Q: What does r²SCAN give for Co9Ga8Ge2 in R-3m (nonmagnetic calculation)?
A: The energy of formation is -0.12 eV/atom.